Simulation summary

ZrIr3B2 (P6/mmm) by r2SCAN meta-GGA → formation enthalpy -0.65 eV/atom
La4MgMn4I (P4/m) by DFT (PBE) → formation enthalpy 0.11 eV/atom
CsOsTeO6 (#13) by r2SCAN+rVV10 → formation enthalpy -1.40 eV/atom
Li2HgSn (#225) by r2SCAN meta-GGA → formation enthalpy -0.34 eV/atom
CsYHgSe3 (#63) by r2SCAN+rVV10 → formation enthalpy -1.47 eV/atom
KSrCoF6 (#2) by r2SCAN+U → formation enthalpy -3.08 eV/atom
Mn4Fe11Ga5 (#123) by r2SCAN meta-GGA → formation enthalpy -0.11 eV/atom
V3AlB2 (#59) by r2SCAN meta-GGA → formation enthalpy -0.63 eV/atom
Cs2RbMnCl6 (#14) by r2SCAN+rVV10 → formation enthalpy -2.00 eV/atom
Co2TiTa2Te4 (#164) by r2SCAN+rVV10 → formation enthalpy -0.45 eV/atom
BaVO3 (#140) by r2SCAN+U → formation enthalpy -2.88 eV/atom
SbBr3 (R-3), no spin by r2SCAN+rVV10 → formation enthalpy -0.65 eV/atom; vs experiment: SbBr3 (orthorhombic): formation enthalpy = -259.4 kJ/mol (298 K)
NaBaBi (P-62m) by HSE06 hybrid DFT → formation enthalpy -0.92 eV/atom
Cs2TaS3 (#12) by r2SCAN+rVV10 → formation enthalpy -1.45 eV/atom
FeVO4 (C2221) by r2SCAN+U → formation enthalpy -2.01 eV/atom; vs experiment: FeVO4 (P-1): formation enthalpy = -277.72 kcal/mol (298 K)
CsPd2F6 (Imma) by r2SCAN meta-GGA → formation enthalpy -1.86 eV/atom
MnTcO3 (#148) by r2SCANh → formation enthalpy -1.88 eV/atom
LiMn3O6 (#10) by r2SCAN+U → formation enthalpy -1.96 eV/atom
GdPt (#63) by r2SCAN meta-GGA → formation enthalpy -1.28 eV/atom; vs experiment: GdPt (phase not stated): formation enthalpy = -218.6 kJ/mol, or -1.133 eV/atom (298 K, high temperature calorimetry)
La4PdO7 (#12) by DFT (PBE) → formation enthalpy -2.92 eV/atom
SmPt6In (#123) by r2SCAN meta-GGA → formation enthalpy -0.71 eV/atom
KInZr2O6 (#148) by r2SCAN+rVV10 → formation enthalpy -2.88 eV/atom
CuMnVO4 (#74) by r2SCAN+U → formation enthalpy -1.87 eV/atom
Ba2CoSbO6 (P4/mmm) by r2SCAN meta-GGA → formation enthalpy -2.19 eV/atom
CeScPaO6 (#44), treated as non-magnetic by r2SCAN meta-GGA → formation enthalpy -3.81 eV/atom
K2CS3 (#15) by r2SCAN meta-GGA → formation enthalpy -0.64 eV/atom
SrMg3Pt3Sn2 (#63) by DFT (PBE) → formation enthalpy -0.62 eV/atom
CsMnO3 (#57) by r2SCAN meta-GGA → formation enthalpy -1.79 eV/atom
Cs2KAlF6 (#2) by r2SCAN meta-GGA → formation enthalpy -3.42 eV/atom
KPtGe (#198) by r2SCAN meta-GGA → formation enthalpy -0.47 eV/atom
Cd2VO4 (P42/ncm) by r2SCAN+U → formation enthalpy -1.77 eV/atom
RbTlPb2Se6 (#1) by r2SCAN meta-GGA → formation enthalpy -0.42 eV/atom